When an O atom (bonded to 1 Ga and 3 Zn; 3.52 Å from the defect) at interstitial H (charge -1; as H on metal; nearest metals Zn at 1.7 Å, In at 1.9 Å, Zn at 2.4 Å, In at 3.1 Å and Ga at 3.5 Å) in InGaZnO4 (amorphous) is calculated with LAK on r²SCAN geometries (remark: such values missed their lab check; a learned potential made the glass; usually not the lowest form at this charge), the NQCC C_Q for ¹⁷O is 2.01 MHz.